1. Al on N's site in a stack of amorphous HfO2 and amorphous SiO2 between TiN(001) electrodes with 1.7 more O per nm², 2.3 Å from the electrode's outer plane at interface 1 (with the amorphous HfO2), at a site bonded to 5 Ti, 8.6×10¹³ per cm²: LAK (remark: one site in one model; the defect moves or rebonds away from this site; includes another atom's leaving its site; includes a wider rearrangement of the stack; only its sign was checked against measurements) ΔΦB,n (> 0 when the effective work function increases) -0.26 eV
2. HfCp2Me2 adsorbed on bare Co(0001), intact molecule, surface coverage 1.19 nm^-2: r²SCAN+rVV10 (remark: this method missed its lab check) adsorption energy, defined as E(adsorbate/surface) − E(surface) − E(free adsorbate) -1.33 eV
3. adsorbate-free W(110) surface, ordered monolayer of the phosphonic acid C8H19O3P (R-PO(OH)2 → RPO3H* + ½ H2, R = octyl), molecular coverage 4.72 nm⁻², 1 per periodic cell: rev-vdW-DF2 gauche defect count of the molecular tails 0 per cell, average number of bonds anchoring the adsorbate to the surface 3 per molecule, average length of the bonds between the molecule's oxygen and surface tungsten 2.27 Å
4. amorphous oxide of Ga and Zn in the atomic ratio 1:5, Zn atom (neighbours O at 1.89, 1.99 and 2.08 Å; H at 1.56 Å; nearest metal Zn at 2.80 Å; 1.56 Å from the defect) at an O vacancy holding one H (charge -1; as H on metal; the missing O was bonded to 4 Zn; nearest metals Zn at 1.7 Å, Zn at 2.1 Å, Zn at 2.2 Å, Zn at 2.7 Å and Ga at 3.1 Å): LAK ΔSCF on r²SCAN geometries (remark: not checked against measurements; a learned potential made the glass; it may ionize in a larger cell; metals trap two of the electrons, and in HSE06 such forms are almost never as stable as charge +1; without the cell's charged background, about 0.2 eV higher per unit of positive charge) Zn 2p XPS binding energy shift vs. the mean over Zn atoms in the defect-free film -0.31 eV
5. RhCl3 + N2H4 → Rh(NH2NH)Cl2 + HCl (gas-phase protonolysis): transition-state theory with Eckart tunneling on ωB97M-V//ωB97X-D3(BJ) (remark: this method missed its lab check on rates; in ωB97M-V at 300 °C it's limited by collisions, so only an upper bound; a ground state's spin is unsure; overstated, as the saddle lies below the reactants) common logarithm of the limiting high-pressure reaction probability per collision at 100 °C 0.0, common logarithm of the limiting high-pressure reaction probability per collision at 200 °C 0.0, common logarithm of the limiting high-pressure reaction probability per collision at 300 °C 0.0, common logarithm of the limiting high-pressure reaction probability per collision at 400 °C 0.0
6. polar Pca2₁ HfO2 containing Y on 6.25% of cation sites together with compensating O-site vacancies on 1.56% of O sites, fully relaxed, single Hf30Y2O63 SQS: r²SCAN+rVV10 unit-cell parameter a 5.245 Å, b 5.034 Å, c-axis lattice constant 5.073 Å
7. a free-standing (10-10) film of 6 cation layers cut from wurtzite (P63mc) ZnO, 2×1 cell, with 5 H2O taken up on each face per 34 Å² cell: r²SCAN+rVV10 (remark: this method missed its lab check) surface energy (mean of both faces, relative to the crystal and free H2O at 0 K) -1.18 J m⁻², ΔE_ads per H2O vs. the bare slab (exothermic if negative) -1.037 eV
8. bcc Mo(110) / Al-terminated θ-CuAl2(110) junction, written bottom/top, 11:4 surface unit cells matched, mismatch strain up to 2.6%, each crystal twisted by 13° from the previous one (close-packed rows): r2SCAN meta-GGA (remark: this method missed its lab check; an idealized interface; a lower structure may exist) Wad (CuAl2 on Mo) 3.34 J m⁻²
9. H_O (one H on an O site) in amorphous In-Ga-Zn oxide with In:Ga:Zn = 1:1:4, average over sites, Fermi energy at the conduction band bottom, with respect to ½O2 and ½H2: r2SCAN meta-GGA (remark: a learned potential made the glass; not checked against measurements) charged-state formation energy (q = +1) 3.07 eV
10. amorphous InGaZnO4, O atom (bonded to 4 In; 3.88 Å from the defect) at interstitial H (charge -1; as a hydroxyl; nearest metals Ga at 2.5 Å, In at 2.6 Å, Zn at 2.8 Å, Zn at 2.9 Å and In at 3.1 Å): HSE06 on r²SCAN geometries (remark: such values missed their lab check; a learned potential made the glass; it may ionize in a larger cell; metals trap two of the electrons, and in HSE06 such forms are almost never as stable as charge +1) ¹⁷O quadrupole coupling C_Q (eQV_zz/h) 2.50 MHz
11. a shorted capacitor of polar (Pca21) Hf0.5Zr0.5O2 (001) between Nb(110) electrodes, 8 cation planes thick, ordered alloy, bcc Nb strained to fit the film, abrupt single-domain model, polarization counted from cubic fluorite: TASK on r²SCAN+rVV10 geometries (remark: the same calculation in HSE06 missed its lab check) EC − EF at the interface that the polarisation points away from 1.39 eV, Φn (P pointing toward the interface) 1.13 eV, p-type Schottky barrier with polarisation pointing away from the interface 3.97 eV, depth of the valence-band maximum below the electrode Fermi level (P toward the interface) 4.23 eV
12. In-Ga-Zn oxide (amorphous, 1:3:2 metal atomic ratio), Ga atom (bonded to 4 O at 1.83 to 1.87 Å) (the lower in coupling of 2 such), defect-free, melt-quenched sample 5: HSE06 on r²SCAN geometries (remark: such values missed their lab check; a learned potential made the glass) C_Q (e²qQ/h) of ⁷¹Ga 10.6 MHz
13. (Ca, Hf)-codoped w-AlN with Ca on 25% and Hf on 25% of cation sites, cell relaxed to zero stress, single Al24Ca12Hf12N48 SQS, all units switched together via the layered hexagonal phase: DFT-LDA (remark: the same calculation in r2SCAN+rVV10 missed its lab check; real films switch at far lower fields) Ec (intrinsic, max. path slope, forward) 8.4 MV/cm, intrinsic coercive field from the maximum slope of the switching path, backward 8.4 MV/cm
14. gaseous Mn(iPrCp)2: PBE0-D3(BJ) (remark: a ground state's spin is unsure) smallest Mn-C interatomic distance, central atom to ligand 2.065 Å, largest Mn-C separation between central Mn and a ligand C 2.160 Å, IAO partial charge of the central Mn atom 0.84 e, QTAIM atomic charge q(Mn) at the central atom 0.93 e
15. Al in place of Si at the (113) twin boundary in C54-phase TiSi2, solute coverage 1.4 nm⁻², axes a < b < c: LAK + Landauer transport (remark: the same calculation in r2SCAN missed its lab check on pure metals' clean boundaries; may not be converged) RA_doped − RA_clean 0.040 fΩ m², Sharvin-corrected specific resistance 1.70 fΩ m², electron reflection coefficient R (mean) 50.8 %, G/A (Landauer) 0.2977 ×10¹⁵ S/m²
16. Al3Nb (space group I4/mmm, No. 139), Nb_Al-V_Al pair, Al3Ti-type structure: RPBE (remark: the same calculation in r2SCAN missed its lab check on diffusion in compounds; uses lower magnetic states in which it wasn't relaxed) E_f,eff (300 °C, stoichiometric composition) 3.03 eV